Calculated properties

Q: What does DLPNO-CCSD(T)/CBS//B3LYP-D4 plus ωB97M-V/SMD solvation give for the HCl-assisted H$_2$O$_2$ oxidation of the Si-Si bond of the Si model cluster SiH$_2$(SiH$_3$)-SiH$_3$ in aqueous solution (3 further explicit waters, etchant at 1 mol/L, its parts already together, one-step oxidation) (remark: this method missed its lab check)?
A: The Gibbs energy barrier ΔG‡ from separated reactants, Si-Si and O-O rupture with 2 Si-O bonds formed and 2 H transfers, 25 °C is 134.6 kJ mol⁻¹.

Task: estimate the r²SCAN+rVV10//rev-vdW-DF2 result for the loss of H from Ir(acac)(CO)$_2$* to give Ir(CH$_3$C(O)CC(CH$_3$)O)(CO)$_2$* and H* on Ir(111) precovered by NH at 5.6 per nm² (1.61 nm² cell, acac: acetylacetonate) (remark: the same calculation in rev-vdW-DF2 missed its lab check on clean surfaces' barriers; the layer has a lower arrangement that the search missed; the barrier may be far too high, as the path may not begin at the reactant's lowest pose; the layer rearranges into a higher form than its reference, and a lower one may exist; the search may have missed a lower arrangement of the layer).
Answer: forward barrier E$_a$,fwd, referenced to the adsorbed reactant 1.20 eV and transition-state energy relative to the gas-phase reactant -1.77 eV

Q: What does HSE06 on r²SCAN geometries give for an O atom (bonded to 2 In and 2 Zn; 3.68 Å from the defect) at interstitial H (charge +1; as a hydroxyl; nearest metals Zn at 2.3 Å, Zn at 2.4 Å, In at 2.5 Å, Zn at 2.5 Å and Zn at 2.6 Å) in amorphous In-Zn mixed oxide with a molar In-to-Zn ratio of 1:2 (remark: such values missed their lab check; a learned potential made the glass)?
A: The oxygen-17 quadrupolar coupling C_Q is 3.09 MHz.

Task: estimate the PBE0-D3(BJ) on r²SCAN+rVV10 geometries result for the reaction Ti-O + NH3 → Ti-NH2 + H-O of one molecule with one Ti-O bond in a-SrTiO$_3$ (at one 1.78 Å bond picked as typical, with the attacked Ti bonded to 4 O, and the leaving O to 1 Ti and 3 Sr at angles of 99°, 108° and 133° to the bond) (remark: not checked against measurements; a learned potential made the glass; other bonds change too; the search is unsure in glasses with a metal).
Answer: initial-state energy (molecule next to the bond) referenced to the free gas and the bare glass 0.14 eV

Task: estimate the HSE06 result for a complex of the vacancy and a Be substitutional in C in Fd-3m (charge -3, spin 1/2, about Cs symmetry, nucleus: C with 4 C at 1.54 to 1.56 Å, 2.48 Å from the atom with the most spin, mean of 2 alike).
Answer: A$_{iso}$(¹³C) 17.4 MHz, b(¹³C) (where A∥ = a + 2b) 2.28 MHz, Voronoi spin population of the atom 0.017 electrons, l = 0 projected spin population in the atom's PAW sphere 0.003 electrons and p-orbital spin population in the atom's PAW sphere 0.011 electrons

Task: estimate the r2SCAN result for an O atom (bonded to 2 In and 2 Zn; 3.33 Å from the defect) at an O vacancy holding one H (charge +1; as H on metal; the missing O was bonded to 4 In; nearest metals In at 2.1 Å, In at 2.1 Å, In at 2.5 Å, In at 2.9 Å and Zn at 3.7 Å) in In-Ga-Zn oxide (amorphous, 10:1:1 metal atomic ratio) (remark: not checked against measurements; a learned potential made the glass; without the cell's charged background, about 0.2 eV higher per unit of positive charge; with the core hole its sign may differ).
Answer: initial-state O 1s core-level shift (CLS) from the mean O binding energy in the defect-free film 0.03 eV and initial-state chemical shift of the O 1s XPS binding energy from the same atom's defect-free value 0.05 eV

Q: What does r²SCAN+rVV10 give for SiH2(NHtBu)2 adsorbed on bare Pt(111) (coverage 0.60 per nm², intact) (remark: this method missed its lab check; at best metastable, as a reacted form is lower in r2SCAN+rVV10)?
A: The E$_{ads}$ (negative for stable adsorption) is -1.06 eV.

Q: What does r²SCAN+rVV10 give for the reaction Si-O + H2S → Si-SH + H-O of one molecule with one Si-O bond in Si$_{22}$C$_{22}$O$_{33}$H$_{66}$ supercell representing low-k OSG (SiCOH) with one terminal methyl per Si (at one 1.63 Å bond picked for a low transition state, with the attacked Si bonded to 3 O and 1 C, and the leaving O to 2 Si at an angle of 132° to the bond) (remark: barely checked against measurements; the glass is a bond-switching model; probably about 0.2 eV too low, to judge by coupled cluster on molecules)?
A: The ΔE‡ (relative to the separated gas molecule and glass) is 1.36 eV and the E$_{act}$ with respect to the molecule's most favorable state next to the bond is 1.77 eV.